HeCs2SiF6 (I4/mmm) | r2SCAN0 | computed minimum direct energy gap 10.07 eV | volumetric mass density 3.30 g/cm³ | formation energy ΔE_cp relative to the most competing phases 44 meV per atom
Y2Ru3Si (P63/mmc) | r2SCAN meta-GGA | formation energy from the elements -0.52 eV atom⁻¹
KMgCrF6 (R3m) | r2SCAN+U | largest local moment 2.41 μB | saturation magnetisation μ_0M_s 0.00 T | FM stabilisation energy against the most favourable competing order -20 meV per magnetic atom
K6Mn7Sb3O18 (P-1) | r2SCAN+U | formation energy ΔE_cp relative to the most competing phases 25 meV per atom
PrAg4Zn (R3m) | DFT (PBEsol) (remark: 4f moments left out) | magnetization M 0.00 μ_B/atom
TiCrAs2 (P-3m1) | r2SCAN meta-GGA | magnetization M 0.00 μ_B/atom
caesium copper trichloride (C2/c) | r2SCAN meta-GGA | volumetric mass density 3.62 g/cm³ | formation energy ΔE_cp relative to the most competing phases -19 meV per atom | cohesive energy per atom 3.10 eV atom⁻¹
LiCoTiBr6 (C2) | r2SCAN+U | formation energy from the elements -1.26 eV atom⁻¹
Mg(H5O2)F3·4H2O (P-1) | r2SCAN+D3 | computed minimum direct energy gap 6.34 eV
cubic Sr2CrOsO6 | r2SCAN meta-GGA | formation energy from the elements -2.43 eV atom⁻¹
SrNi4O8 (R-3m) | r2SCAN+U | volumetric mass density 4.50 g/cm³ | formation energy ΔE_cp relative to the most competing phases 30 meV per atom
Ti2MnSi2 (C2/m) | r2SCAN meta-GGA | formation energy from the elements -0.63 eV atom⁻¹
NiReO4 (Cmmm) | r2SCAN+U | volumetric mass density 8.07 g/cm³ | formation energy ΔE_cp relative to the most competing phases 45 meV per atom
mercury oxide (I41/acd) | r2SCAN+rVV10 | formation energy ΔE_cp relative to the most competing phases 126 meV per atom
K4FeCrS4 (I222) | r2SCAN meta-GGA | computed band-gap energy 0.98 eV
TcO(SO4) (Cmc21) | r2SCAN meta-GGA | formation energy from the elements -1.45 eV atom⁻¹